Cs2NbF6 (C2/m) by PBEsol+U => strongest infrared line 496 cm-1, strongest infrared line's intensity 622 km/mol, total infrared intensity 2218 km/mol, highest polar longitudinal frequency 587 cm-1
dehydrated K-natrolite (K$_{2}$Al$_{2}$Si$_{3}$O$_{10}$) by r2SCAN => mean on site force constant (K) 24 N/m, mean on site force constant (Al) 471 N/m, mean on site force constant (Si) 780 N/m, mean on site force constant (O) 353 N/m
Li3AlMo2O6(AsO4)2 (P-1) by r2SCAN => electronic permittivity 3.62, ionic permittivity 11.5, refractive index 1.90, birefringence 0.238, reflectance below the gap 0.097, electronic polarisability 27.3 Å³ per formula unit
Ba3WO6 (R-3), at 300 K by r2SCAN => frequency below which heat is carried in 100 nm grains (50%) 40 cm-1, frequency below which heat is carried in 100 nm grains (90%) 128 cm-1
Nb2S9 (P-1) by r²SCAN+rVV10 and r²SCAN => mean longitudinal polar phonon 24 meV
As2 Ba1 Pd2 (I4/mmm, #139) by r2SCAN => nearest neighbours (Pd–As) 2.54 Å, nearest neighbours (Ba–As) 3.41 Å
trirutile lithium hexafluorogermanate by r2SCAN => rms displacement at 298 K (Li, c) 0.110 Å, rms displacement at 298 K (Li, perpendicular to c) 0.129 Å, rms displacement at 298 K (Ge, c) 0.073 Å, rms displacement at 298 K (Ge, perpendicular to c) 0.077 Å, rms displacement at 298 K (F, c) 0.098 Å, rms displacement at 298 K (F, perpendicular to c) 0.106 Å
6H-zinc sulfide (P6$_{3}$mc, #186) by r2SCAN => rms displacement along one axis (S, 0 K) 4.9 pm, rms displacement along one axis (S, 300 K) 9.1 pm, rms displacement along one axis (Zn, 0 K) 4.7 pm, rms displacement along one axis (Zn, 300 K) 10.4 pm
Ta3AlC2 (P63/mmc) by r2SCAN => highest phonon energy 87 meV
Ga1 In1 O6 Te1 (P$\bar{3}$1c, #163) by r2SCAN => rms displacement at 298 K (O, c) 0.076 Å, rms displacement at 298 K (O, perpendicular to c) 0.070 Å
Pd3 Te2 (Cmcm, #63) by r2SCAN => mean phonon frequency (Pd) 99 cm-1, mean phonon frequency (Te) 109 cm-1
Ge1 Na2 O6 Te1 (P$\bar{3}$1c, #163) by r2SCAN => highest phonon frequency 728 cm-1, highest longitudinal phonon frequency at gamma 728 cm-1, mean phonon frequency 385 cm-1, Debye temperature of the mean phonon frequency 738 K, widest phonon gap 53 cm-1, zero point energy 71.5 meV/atom
Cd2 Na14 O9 (P$\bar{3}$, #147), n-type carriers by HSE06 + SOC => Seebeck coefficient at 600 K (doping 1e+18 per cm³) -456 μV/K, Seebeck coefficient at 600 K (doping 1e+19 per cm³) -262 μV/K, Seebeck coefficient at 600 K (doping 1e+20 per cm³) -100 μV/K
As1 Be1 P1 Si1 (Cc, #9) by HSE06 + SOC => undoped Seebeck coefficient (900 K) -92 μV/K
Fe1 Mn1 O1 Te1 (P2$_{1}$/m, #11) by r2SCAN => mean phonon frequency (Mn) 169 cm-1, mean phonon frequency (Fe) 194 cm-1, mean phonon frequency (O) 392 cm-1, mean phonon frequency (Te) 101 cm-1
V3Sb2 (C2/m) by r2SCAN => rms displacement at 298 K (V, a) 0.073 Å, rms displacement at 298 K (V, b) 0.074 Å, rms displacement at 298 K (V, c) 0.074 Å, rms displacement at 298 K (Sb, a) 0.074 Å, rms displacement at 298 K (Sb, b) 0.078 Å, rms displacement at 298 K (Sb, c) 0.074 Å